θ-Al₂O₃, complex of an Al vacancy and a N-for-O substitution, charge -1, spin 1/2, on the Al site with 4 O at a mean 1.77 Å and the O site with 3 Al at a mean 1.79 Å, about C1 symmetry by DD-PBE0 on HSE06 geometries (remark: this charge is never the stable one) → net spin on all the Al atoms 0.03 electrons, net spin on all the N atoms 0.60 electrons, net spin on all the O atoms 0.37 electrons
wurtzite AlN (P63mc), C on N's site next to Ga on Al's site, charge +1, spin 1, about C1 symmetry by PBEsol on HSE06 geometries → net spin on all the Al atoms 0.20 electrons, net spin on all the C atoms 1.04 electrons, net spin on all the Ga atoms 0.03 electrons, net spin on all the N atoms 0.74 electrons